First-principles data

Fe2IrPd (P4/mmm), -0.8% biaxial strain in the (001) plane
functional: r²SCAN
largest spin moment on one atom: 3.236 μB

CuZnSn2O6 (R3), P = 4 GPa
functional: HSE06
largest spin moment on one atom: 0.697 μB